First-principles data

orthorhombic TcGaLaO5 (space group #55) was studied in HSE06 hybrid DFT, where its calculated band gap equals 3.2 eV.

orthorhombic TaInN (space group #46) was studied in r2SCAN meta-GGA, where its calculated band gap equals 0.0 eV.

Within GW (G₀W₀@HSE06), CsGa3Te8Cl12 (space group R32) (start: HSE06) is found to have a calculated band gap of 3.2 eV.

Within r2SCAN meta-GGA, triclinic NiBa2Ge2P5 (space group #1) is found to have a calculated band gap of 0.0 eV.

triclinic ScLaSr2O5 (space group #1) was studied in r2SCAN meta-GGA, where its calculated band gap equals 3.9 eV.

Within r²SCAN+rVV10, triclinic PtBi2O5 (space group #1) (non-spin-polarized) is found to have a calculated band gap of 1.1 eV.

monoclinic Sc2Cd2O5 (space group #12) was studied in r2SCAN meta-GGA, where its calculated band gap equals 1.7 eV.

orthorhombic BiSc2Te (space group #57) was studied in r2SCAN meta-GGA, where its calculated band gap equals 0.0 eV.

monoclinic Mn2CrTaHfSiH3 (space group #8) was studied in r2SCAN meta-GGA, where its calculated band gap equals 0.0 eV.

Within HSE06 hybrid DFT, tetragonal MgCa2Li9OF13 (space group #139) is found to have a calculated band gap of 5.9 eV.

orthorhombic Pd5Te3 (space group #59) was studied in r²SCAN+rVV10, where its calculated band gap equals 0.0 eV.

Within HSE06 hybrid DFT, triclinic TcMo5SrK9O24 (space group #1) is found to have a calculated band gap of 4.1 eV.

Within r²SCAN+U, Fe20TiO32 (space group R32) is found to have a calculated band gap of 2.0 eV.

orthorhombic RuNiW (space group #63) was studied in r2SCAN meta-GGA, where its calculated band gap equals 0.0 eV.

orthorhombic Al3RhY2LaSi2 (space group #38) was studied in r2SCAN meta-GGA, where its calculated band gap equals 0.0 eV.

orthorhombic OsFeO4 (space group #65) was studied in HSE06 hybrid DFT, where its calculated band gap equals 0.3 eV.

monoclinic Nb3CaO8 (space group #8) was studied in r2SCAN meta-GGA, where its calculated band gap equals 0.0 eV.

Within r2SCAN meta-GGA, V2N (space group P-3m1) is found to have a calculated band gap of 0.0 eV.

Within r2SCAN meta-GGA, rhombohedral Ti2HfN4 (space group #166) is found to have a calculated band gap of 1.5 eV.

trigonal Ti4Hf3K5Te14 (space group #164) was studied in r2SCAN meta-GGA, where its calculated band gap equals 0.0 eV.

orthorhombic RhCo2 (space group #62) was studied in r2SCAN meta-GGA, where its calculated band gap equals 0.0 eV.

Within r2SCAN meta-GGA, tetragonal CdRu3W3 (space group #129) is found to have a calculated band gap of 0.0 eV.

Within G0W0 with spin-orbit coupling, monoclinic SnPb3AuKRbCs (space group #11) is found to have a calculated band gap of 1.1 eV.

Within r²SCAN+rVV10, trigonal PtO7N2 (space group #149) is found to have a calculated band gap of 0.8 eV.

Within r²SCAN+U, monoclinic Ti5Fe5KF36 (space group #10) is found to have a calculated band gap of 3.2 eV.

cubic Ni7O8 (space group #225) was studied in HSE06 hybrid DFT, where its calculated band gap equals 2.6 eV.

monoclinic NbFeO2F4 (space group #4) was studied in r²SCAN+U+rVV10, where its calculated band gap equals 3.2 eV.

Within HSE06 hybrid DFT, cubic ordered AuCd0.5Zn0.5 (space group #225) is found to have a calculated band gap of 0.0 eV.

Within r2SCAN meta-GGA, triclinic CuNiW2 (space group #1) is found to have a calculated band gap of 0.0 eV.

Within HSE06 hybrid DFT, tetragonal Bi3O2S2F (space group #107) is found to have a calculated band gap of 1.2 eV.

cubic NiLaSb (space group #216) was studied in HSEsol, where its calculated band gap equals 0.7 eV.

orthorhombic Cr8B (space group #47) was studied in r2SCAN meta-GGA, where its calculated band gap equals 0.0 eV.